Simulation summary

DFT-PBEsol gives Gd on In's site in ZnInGaO4 (space group R3m) (ordered model, neutral) (remark: its small supercell probably lowers the symmetry) a distance from Gd to O (the 3 nearest O) of 2.26 Å, a stretching force constant between Gd and O (the 3 nearest O) of 5.0 eV/Å², a distance from Gd to O (the 4th to 6th nearest O) of 2.31 Å and a stretching force constant between Gd and O (the 4th to 6th nearest O) of 3.2 eV/Å².